| formula | symmetry | case | functional | remark | result |
|---|---|---|---|---|---|
| CaMgS2 | R-3m | - | r²SCAN's bands fitted to HSE06's (with spin-orbit coupling) | - | energy gap Eg of the band structure used, at the HSE06+SOC level 3.76 eV |
| Mg7SiN6 | Ibam | - | DFT (r2SCAN) | - | formation energy from the elements -0.97 eV per atom |
| Ni2GaO4 | Fd-3m | - | DFT (r2SCAN) | - | largest atom-resolved magnetic moment 1.33 μ_B; magnetization 0.51 T; absolute value of the spin polarization at EF 100 %; E(lowest non-FM order) − E(FM) 8 meV per magnetic atom |
| Ag2CdGeTe3S | Cm | (11-2) surface plane | r²SCAN+rVV10 | - | surface energy per unit area 0.42 J/m² |
| BeSiAsP | Cc | - | DFT (r2SCAN) | - | atomic volume 17.8 A^3/atom |
| Mn2Fe3In3 | Immm | (105) surface | DFT (r2SCAN) | perhaps lowered by a distortion | surface energy per unit area 1.12 J/m² |
| SrMgFe(PO4)2 | P-1 | - | Boltzmann equation in r²SCAN+U | without scattering by spins | r2SCAN+U Boltzmann-transport phonon thermal conductivity anisotropy factor (highest/lowest direction) at T = 300 K 1.52; smallest eigenvalue of the κ_lat tensor (r2SCAN+U, T = 300 K) 1.03 W/m·K; Tr(κph)/3 at 300 K from the phonon Boltzmann equation at the r2SCAN+U level 1.32 W/m·K |
| ErYAl2O6 | Pmc2_1 | - | a fit to the RPA's screening (on r²SCAN's bands) | - | range-separation parameter μ 1.49 Å⁻¹ |
| praseodymium arsenate | I4_1/amd | - | DFT (r2SCAN) | - | mass density 5.30 g/cm3; E_compound − E_competing phases 6 meV atom⁻¹ |
| La4BiTe7 | P-4m2 | - | r²SCAN+rVV10, with independent particles | - | film extinction coefficient at 365 nm 1.79; film RI at 365 nm 3.14 |
| Sr3Sc4O9 | R3 | - | hybrid DFT (HSE06) | - | formation energy from the elements -3.36 eV per atom |
| Cd2Zn2TeSe3 | C2 | - | HSE06, on the structure from r²SCAN | - | high-frequency dielectric constant (HSE06) 6.44 |